Simulation summary

HSE06 run on Ba1 I6 Mg1 Na2 [P2₁, monoclinic] finished: calculated energy band gap = 4.06 eV